When a single Al adatom on bare InAs(110) is calculated with r2SCAN+rVV10 (remark: this method missed its lab check on metal adatoms; a lower site may have been missed; one such structure, met by chance), the adsorption energy from the free atom, once it has entered or rearranged the surface is -3.224 eV.
When gaseous SbH2Me (name: dihydrido(methyl)antimony) is calculated with binary-encounter-Bethe (BEB) theory on G0W0 levels//ωB97X-D3(BJ) (remark: not checked against measurements), the total electron-impact ionization cross section at 10 eV is 0.172 Å², the total electron-impact ionization cross section at 12 eV is 0.747 Å², the total electron-impact ionization cross section at 15 eV is 2.15 Å², the total electron-impact ionization cross section at 20 eV is 4.48 Å², the total electron-impact ionization cross section at 30 eV is 7.35 Å² and the total electron-impact ionization cross section at 50 eV is 9.04 Å².
When an O atom (bonded to S, and to Zr of the surface) of intact adsorbed MeSO3H on hydroxylated ($\bar{1}$11) face of monoclinic-phase ZrO$_2$ bearing 4.5 bridging OH groups per square nanometer (coverage 0.75 per nm²) is calculated with r2SCAN ΔSCF on r2SCAN+rVV10 geometries (remark: not checked against measurements; at best metastable, as a reacted form is lower; a bond of the surface opens), the core-level O 1s binding-energy shift (relative to O bonded to S in gaseous MeSO3H) is -1.26 eV, the initial-state part of the O 1s shift (relative to O bonded to S in gaseous MeSO3H) is 0.31 eV and the final-state (screening) part of the O 1s shift (relative to O bonded to S in gaseous MeSO3H) is -1.57 eV.
We ran r2SCAN with semicore states on an O atom (bonded to 2 In and 2 Ga at 1.92 to 2.52 Å) in In-Ga-O in the amorphous phase (In:Ga at. ratio 2:1) (defect-free, quenched sample 6) (remark: such values missed their lab check; a learned potential made the glass) and found that its quadrupole coupling C_Q of ¹⁷O is 3.00 MHz.